DFT results

compound	space group	system	theory	remark	result
monoclinic ordered Sn$_{0.75}$Ge$_{0.25}$Se$_{2}$	P2/m	under uniaxial strain of -1% in the [100] direction	PBE+D3(BJ)	-	lattice constant a 6.491 Å; lattice constant b 3.799 Å; lattice constant c 11.99 Å; density 5.955 g/cm³; mean distance to the nearest neighbour 2.664 Å; shortest distance from Ge to its first shell of neighbours 2.586 Å
Mn$_{2}$CoCuSb$_{2}$	P$\bar{4}$m2	-	MACE-MPA-0 (machine-learned potential)	-	bulk modulus 86 GPa
hexagonal AgCaGe	P$\bar{6}$2m	+1.5% biaxial strain parallel to (0001)	vdW-DF-C09	-	volume 21.2 Å³ per atom
HfNiSi	F-43m	+2.25% uniaxial strain along [001]	PET-OMat-S (machine-learned potential)	-	lowest optical phonon at the zone centre (negative if imaginary) 231.4 cm⁻¹
RuCo2Si6	P-3m1	+2% biaxial strain in the (11-20) plane, other dimensions held	LDA	-	calculated band gap 0.00 eV
D022 tantalum trialuminide	I4/mmm	-	PBEsol	without LO-TO splitting	top optical phonon 360 cm⁻¹
Ga3AlP2Sb2	P3m1	-	PBEsol	-	density 4.655 g/cm³; mean distance to the nearest neighbour 2.454 Å; lattice constant a 4.074 Å; lattice constant c 13.44 Å; mean distance from the Sb site to its 4 nearest neighbours 2.582 Å
CuCdSn2O6	R3	-	PBEsol	-	volume 12.1 Å³ per atom
cubic iron triantimonide	Im$\bar{3}$	[110], [001] shear strain component = +1.5%	PBEsol	-	density of states within about 0.4 eV of the Fermi level 0.744 states/eV per atom; spin polarisation near the Fermi level -59.49 %; largest spin moment on one atom 0.911 μB; energy relative to the unstrained cell 0.593 meV/atom; shear stress 0.537 GPa
rhombohedral Sb	R-3m	+6.75% shear strain between [0001] and [1-100]	WC	doubtful: the k-mesh, or the interpolation on it, may be too coarse	density of states within about 0.2 eV of the Fermi level 0.138 states/eV per atom
monoclinic Zn$_{3}$CuO$_{4}$	C2/m	-	LDA	-	energy of formation -1.30 eV per atom
Ni3Sn2Bi2	C2/m	-1.5% biaxial strain in the (001) plane	PBEsol	-	longest distance from Sn to its first shell of neighbours 2.809 Å; strain normal to the (001) plane 1.593 %